Calculations on C10H10Cl4N2Pt (C2/m) (at 3 gigapascals) with r2SCAN+D3(BJ) yield an electron effective mass of 2.17 electron masses.